DFT results

ZnF2 (110) with one ZnF2 unit added, ligand transfer F* + SiHCl(CH3)2 → Cl* + SiHF(CH3)2, which hands Cl to the added Zn atom (originally bonded to 5 F), surface unit cell of 1.65 nm² / RPBE//r2SCAN+rVV10 (remark: not checked against measurements; the product has a lower form) / energy of the separated products relative to the separated reactants: -0.92 eV / E_des of the gaseous product: -0.19 eV
reaction Hf(NH2)Cp2* + H* → Hf(NH2)(Cp)* + CpH* on Hf/N-terminated HfN(100) / RPBE//rev-vdW-DF2 (remark: this method puts whole depositions too far uphill) / ΔE_rxn (species adsorbed separately): -0.09 eV